First-principles data

Q: What does transition-state theory on r²SCAN+rVV10 give for the reaction Mo(MeCp)(CO)2(NO) → Mo(CO)2(NO)* + MeCp* (opening one of the surface's Si-Si bonds; Mo(MeCp)(CO)2(NO) = dicarbonyl(methylcyclopentadienyl)(nitrosyl)molybdenum) on Si(100)-(2×1) with two H per dimer, one on each dimer atom (10 Pa gas pressure, 1.18 nm² cell) (remark: this method missed its lab check on sticking probabilities; a lower path may exist; the product can fall back, so it assumes a further step that takes 1 s; with estimated vibrations)?
A: The log10 of the net rate per site in s⁻¹ at 150 °C, ignoring competing reactions is -36.1, the log10 of the net rate per site in s⁻¹ at 250 °C, ignoring competing reactions is -31.9, the log10 of the net rate per site in s⁻¹ at 350 °C, ignoring competing reactions is -29.1 and the log10 of the net rate per site in s⁻¹ at 450 °C, ignoring competing reactions is -27.0.

Task: estimate the transition-state theory on rev-vdW-DF2//r²SCAN+rVV10 result for the reaction O-H* + HfCp(OMe)3 → O-Hf(OMe)3* + CpH (HfCp(OMe)3 = (cyclopentadienyl)trimethoxohafnium) at a full inhibitor layer of bis(dimethylamino)dimethylsilane (bound by SiMe2(NMe2)2 + H* → SiC4H12N* + C2H7N; 1.7 per nm²), less one molecule per cell, on OH-terminated amorphous HfO2 (6.7 OH nm⁻²) (10 Pa gas pressure, 1.19 nm² cell) (remark: not checked against measurements; a higher saddle may lie on the way; one patch of a glass that a learned potential made; with estimated vibrations).
Answer: log10 of the net rate per site in s⁻¹ at 150 °C, ignoring competing reactions -1.9, log10 of the net rate per site in s⁻¹ at 250 °C, ignoring competing reactions -2.9 and log10 of the net rate per site in s⁻¹ at 350 °C, ignoring competing reactions -3.6

Task: estimate the transition-state theory on optB88-vdW//r²SCAN+rVV10 result for the reaction [C5H9O2]* + Hf(NMe2)4 → NMe2* + [C5H9O2]Hf(NMe2)3 (Hf(NMe2)4 = tetrakis(dimethylamido)hafnium) at a full inhibitor layer of pivalic acid (bound by tBuCOOH + OH* → C5H9O2* + H2O; 2.8 per nm²), less one molecule per cell, on OH-terminated amorphous SiO2 (4.1 OH nm⁻²) (10 Pa gas pressure, 1.45 nm² cell) (remark: not checked against measurements; an unconfirmed saddle; one patch of a glass that a learned potential made; the separated products may be too high; the slab has a lower form; with estimated vibrations).
Answer: log10 of the net rate per site in s⁻¹ at 150 °C, ignoring competing reactions -7.6, log10 of the net rate per site in s⁻¹ at 250 °C, ignoring competing reactions -7.1 and log10 of the net rate per site in s⁻¹ at 350 °C, ignoring competing reactions -6.8

Task: estimate the transition-state theory on optB88-vdW//r²SCAN+rVV10 result for the reaction HfCp(NMe2)3 → Hf(C5H5)(NMe2)2* + NMe2* (HfCp(NMe2)3 = (cyclopentadienyl)tris(dimethylamido)hafnium) at a full inhibitor layer of (dimethylamino)trimethylsilane (bound by SiMe3(NMe2) → SiC5H14N* + ½ H2; 2.0 per nm²) on bare W(110) (1.48 nm² cell, gas at 10 Pa) (remark: not checked against measurements; from a constrained structure, not a true saddle; the final products' energy is unknown; the inhibitors move aside, over an unknown barrier; with estimated vibrations).
Answer: log10 of the net rate per site in s⁻¹ at 150 °C, ignoring competing reactions -30.6, log10 of the net rate per site in s⁻¹ at 250 °C, ignoring competing reactions -26.1 and log10 of the net rate per site in s⁻¹ at 350 °C, ignoring competing reactions -23.0

Task: estimate the transition-state theory on rev-vdW-DF2//r²SCAN+rVV10 result for the reaction O-H* + MoCl5 → O-MoCl4* + HCl at a full inhibitor layer of HCOOH (bound by HCOOH + OH* → CHO2* + H2O; 4.5 per nm²), less one molecule per cell, on OH-terminated amorphous Al2O3 (7.2 OH nm⁻²) (10 Pa gas pressure, 1.11 nm² cell) (remark: not checked against measurements; one patch of a glass that a learned potential made; the slab has a lower form; with estimated vibrations).
Answer: log10 of the net rate per site in s⁻¹ at 250 °C, ignoring competing reactions -7.2, log10 of the net rate per site in s⁻¹ at 400 °C, ignoring competing reactions -5.7 and log10 of the net rate per site in s⁻¹ at 550 °C, ignoring competing reactions -4.7

Task: estimate the transition-state theory on rev-vdW-DF2//r²SCAN+rVV10 result for the reaction RuCp2 → C10H9Ru* + H* (by C-H scission; RuCp2 = bis(cyclopentadienyl)ruthenium) at a full inhibitor layer of butanethiol (bound by BuSH → C4H9S* + ½ H2; 6.1 per nm²) on pristine Cu(111) (10 Pa gas pressure, 1.48 nm² cell) (remark: not checked against measurements; a surface atom is drawn up, over an unknown barrier; from a constrained structure, not a true saddle; the final products' energy is unknown; with estimated vibrations).
Answer: log10 of the net rate per site in s⁻¹ at 150 °C, ignoring competing reactions -48.5, log10 of the net rate per site in s⁻¹ at 250 °C, ignoring competing reactions -39.2 and log10 of the net rate per site in s⁻¹ at 350 °C, ignoring competing reactions -32.8

Q: What does transition-state theory on rev-vdW-DF2//r²SCAN+rVV10 give for the reaction Ge2H6 → Ge2H5* + H* (with the H going to the surface's N, opening one of the surface's Si-N bonds) on a-Si3N4 with an areal density of 4.3 per nm² for NH2 and 4.3 per nm² for NH (10 Pa gas pressure, 1.16 nm² cell) (remark: this method missed its lab check on sticking probabilities; its edge-sharing tetrahedra may be unusually reactive; one patch of a glass that a learned potential made; the product can fall back, so it assumes a further step that takes 1 s; the slab has a lower form; with estimated vibrations)?
A: The log10 of the net rate per site in s⁻¹ at 150 °C, ignoring competing reactions is -11.8, the log10 of the net rate per site in s⁻¹ at 250 °C, ignoring competing reactions is -11.9, the log10 of the net rate per site in s⁻¹ at 350 °C, ignoring competing reactions is -12.0 and the log10 of the net rate per site in s⁻¹ at 450 °C, ignoring competing reactions is -12.0.

Task: estimate the transition-state theory on rev-vdW-DF2//r²SCAN+rVV10 result for the reaction O-H* + Ru(EtCp)2 → O-Ru(EtCp)* + EtCpH (Ru(EtCp)2 = bis(ethylcyclopentadienyl)ruthenium) at a full inhibitor layer of acetic acid (bound by AcOH + OH* → C2H3O2* + H2O; 4.5 per nm²), less one molecule per cell, on hydroxylated monoclinic ZrO2(-111), with 4.5 bridging OH per nm² (1.33 nm² cell, gas at 10 Pa) (remark: not checked against measurements; with estimated vibrations).
Answer: log10 of the net rate per site in s⁻¹ at 150 °C, ignoring competing reactions -26.8, log10 of the net rate per site in s⁻¹ at 250 °C, ignoring competing reactions -22.1 and log10 of the net rate per site in s⁻¹ at 350 °C, ignoring competing reactions -18.8

Q: What does transition-state theory on optB88-vdW//r²SCAN+rVV10 give for the reaction WF6 → WF5* + F* at a full inhibitor layer of butanethiol (bound by BuSH → C4H9S* + ½ H2; 5.6 per nm²) on clean (100)-oriented TiN surface (10 Pa gas pressure, 1.78 nm² cell) (remark: not checked against measurements; an unconfirmed saddle; its electronic state is in doubt; other bonds change too; the inhibitors move aside, over an unknown barrier; the product can fall back, so it assumes a further step that takes 1 s; the reference layer relaxed to a lower form; with estimated vibrations)?
A: The log10 of the net rate per site in s⁻¹ at 250 °C, ignoring competing reactions is -15.3, the log10 of the net rate per site in s⁻¹ at 400 °C, ignoring competing reactions is -13.0 and the log10 of the net rate per site in s⁻¹ at 550 °C, ignoring competing reactions is -12.9.

Task: estimate the transition-state theory on rev-vdW-DF2//r²SCAN+rVV10 result for the reaction aniline → C6H6N* + H* (by C-H scission) on pristine Ru(10-10) (10 Pa gas pressure, 0.92 nm² cell) (remark: this method missed its lab check on sticking probabilities; assumes that the H is carried off; its electronic state is in doubt; r2SCAN+rVV10's magnetism here may be an artefact).
Answer: log10 of the net rate per site in s⁻¹ at 150 °C, ignoring competing reactions 4.4, log10 of the net rate per site in s⁻¹ at 250 °C, ignoring competing reactions 4.4, log10 of the net rate per site in s⁻¹ at 350 °C, ignoring competing reactions 4.3 and log10 of the net rate per site in s⁻¹ at 450 °C, ignoring competing reactions 4.3

Q: What does transition-state theory on r²SCAN+rVV10 give for the reaction C6H6N* + H2O → aniline + OH* at a full inhibitor layer of aniline (bound by aniline + OH* → C6H6N* + H2O; 3.9 per nm²) on amorphous Ta2O5 with 4.7 OH per nm² (1.27 nm² cell, gas at 10 Pa) (remark: this method missed its lab check on layers' densities and losses; one patch of a glass that a learned potential made; the loss may only thin the layer; the slab has a lower form)?
A: The log10 of the net rate per site in s⁻¹ at 150 °C, ignoring competing reactions is 3.4, the log10 of the net rate per site in s⁻¹ at 250 °C, ignoring competing reactions is 3.8, the log10 of the net rate per site in s⁻¹ at 350 °C, ignoring competing reactions is 3.3 and the log10 of the net rate per site in s⁻¹ at 450 °C, ignoring competing reactions is 3.0.

Q: What does transition-state theory on optB88-vdW//r²SCAN+rVV10 give for the reaction GaCl3 → GaCl2* + Cl* at a full inhibitor layer of (dimethylamino)trimethylsilane (bound by SiMe3(NMe2) → SiC5H14N* + ½ H2; 2.0 per nm²), less one molecule per cell, on pristine Mo(110) (10 Pa gas pressure, 1.54 nm² cell) (remark: not checked against measurements; an upper limit; other bonds change too; with estimated vibrations)?
A: The log10 of the net rate per site in s⁻¹ at 150 °C, ignoring competing reactions is 4.3, the log10 of the net rate per site in s⁻¹ at 250 °C, ignoring competing reactions is 4.2 and the log10 of the net rate per site in s⁻¹ at 350 °C, ignoring competing reactions is 4.2.

Q: What does transition-state theory on r²SCAN+rVV10 give for the reaction HfCl4 → HfCl3* + Cl* on bare C54-TiSi2(001) (1.57 nm² cell, gas at 10 Pa) (remark: this method missed its lab check on sticking probabilities; an unconfirmed saddle; other bonds change too; the product can fall back, so it assumes a further step that takes 1 s; the product is barely a minimum; the saddle may be that of another motion; the slab has a lower form; with estimated vibrations)?
A: The log10 of the net rate per site in s⁻¹ at 150 °C, ignoring competing reactions is -0.9, the log10 of the net rate per site in s⁻¹ at 250 °C, ignoring competing reactions is -0.6, the log10 of the net rate per site in s⁻¹ at 350 °C, ignoring competing reactions is -0.5 and the log10 of the net rate per site in s⁻¹ at 450 °C, ignoring competing reactions is -0.4.

Q: What does transition-state theory on rev-vdW-DF2//r²SCAN+rVV10 give for the reaction O-H* + Hf(NMe2)4 → O-Hf(NMe2)3* + HNMe2 (Hf(NMe2)4 = tetrakis(dimethylamido)hafnium) at a full inhibitor layer of (dimethylamino)trimethylsilane (bound by SiMe3(NMe2) + H* → SiC3H9* + C2H7N; 3.4 per nm²), less one molecule per cell, on OH-terminated amorphous TiO2 (4.1 OH nm⁻²) (10 Pa gas pressure, 1.46 nm² cell) (remark: not checked against measurements; one patch of a glass that a learned potential made; with estimated vibrations)?
A: The log10 of the net rate per site in s⁻¹ at 150 °C, ignoring competing reactions is 1.6, the log10 of the net rate per site in s⁻¹ at 250 °C, ignoring competing reactions is 0.1 and the log10 of the net rate per site in s⁻¹ at 350 °C, ignoring competing reactions is -0.9.

Task: estimate the transition-state theory on r²SCAN+rVV10 result for the reaction Hf(NMe2)4 → Hf(NMe2)3* + NMe2* (Hf(NMe2)4 = tetrakis(dimethylamido)hafnium) at a full inhibitor layer of 3-hexyne (bound by hexyne + H* → C6H11*; 2.8 per nm²) on Cu2O(100) with a bridging OH density of 5.6 nm⁻², as a model of the native oxide on Cu (10 Pa gas pressure, 1.43 nm² cell) (remark: not checked against measurements; a higher saddle may lie on the way; a product has no bond to the surface, and might desorb; a surface atom is drawn up, over an unknown barrier; an unconfirmed saddle; the product can fall back, so it assumes a further step that takes 1 s; with estimated vibrations).
Answer: log10 of the net rate per site in s⁻¹ at 150 °C, ignoring competing reactions -26.4, log10 of the net rate per site in s⁻¹ at 250 °C, ignoring competing reactions -24.8 and log10 of the net rate per site in s⁻¹ at 350 °C, ignoring competing reactions -23.7

Task: estimate the transition-state theory on r²SCAN+rVV10 result for the reaction Ru(tmm)(CO)3 → Ru(tmm)(CO)2* + CO (Ru(tmm)(CO)3 = tricarbonyl(trimethylenemethane)ruthenium) on amorphous Si2N2O with 1.7 NH2, 3.4 OH and 3.4 NH per nm² (1.18 nm² cell, gas at 10 Pa) (remark: this method missed its lab check on sticking probabilities; its edge-sharing tetrahedra may be unusually reactive; one patch of a glass that a learned potential made; the slab has a lower form; with estimated vibrations).
Answer: log10 of the net rate per site in s⁻¹ at 150 °C, ignoring competing reactions -12.1, log10 of the net rate per site in s⁻¹ at 250 °C, ignoring competing reactions -9.8, log10 of the net rate per site in s⁻¹ at 350 °C, ignoring competing reactions -8.2 and log10 of the net rate per site in s⁻¹ at 450 °C, ignoring competing reactions -7.0